{"compound": "a-InGaZnO4 (cooling rate 3 K/ps)", "system": "Zn atom (bonded to 4 O at 1.94 to 2.05 Å), quenched, defect-free, sample ID 8", "method": "r²SCAN with semicore states", "remark": "such values missed their lab check; a learned potential made the glass", "zinc-67 quadrupolar coupling C_Q [MHz]": 19.9}